Calculated properties

Formula	Space group	Functional	Result
SrPd4SnP2	P4/mmm	DFT (r2SCAN)	principal component of the electric field gradient at the phosphorus site 5.87 ×10²¹ V/m²; EFG asymmetry parameter η at the P site 0.00
orthorhombic CdSiAsP	I2_12_12_1, orthorhombic	DFT (r2SCAN)	electron band mass 0.34 mₑ
tetragonal AuPdTi4	P4/mmm, tetragonal	DFT (r2SCAN)	bulk modulus B_0 148 GPa
K2Ni2CrSe4	C2/m	DFT (r2SCAN)	atomic volume 22.2 Å^3/atom